At the rev-vdW-DF2 level, substitutional Nb at the Ti site 1.0 Å below the Si-terminated C54-TiSi2(111) surface (indexed with a < b < c) (remark: the clean surface is partly reconstructed) shows a height of Nb relative to the top atomic plane of the clean surface of -0.99 Å, a displacement Δr of Nb from its nominal lattice site of 0.03 Å, a distance between Nb and the closest Si atom of 2.52 Å, a Bader charge of the niobium atom of 0.71 e and a maximum host-atom displacement Δr_max of 0.06 Å.
At the rev-vdW-DF2 level, Nb in place of one Si atom in the top plane of the Ni/Si-terminated NiSi(111) surface (axes b < a < c) shows a height of Nb relative to the top atomic plane of the clean surface of 0.01 Å, a displacement Δr of Nb from its nominal lattice site of 0.44 Å, a distance between Nb and the closest Ni atom of 2.38 Å, a distance between Nb and the closest Si atom of 2.63 Å, a Bader charge of the niobium atom of 1.00 e and a maximum host-atom displacement Δr_max of 0.62 Å.
According to rev-vdW-DF2, W(110) with one W atom 4.4 Å below the surface replaced by Nb has a height of Nb relative to the top atomic plane of the clean surface of -4.41 Å, a displacement Δr of Nb from its nominal lattice site of 0.01 Å, a distance between Nb and the closest W atom of 2.76 Å, a Bader charge of the niobium atom of 0.70 e and a maximum host-atom displacement Δr_max of 0.02 Å.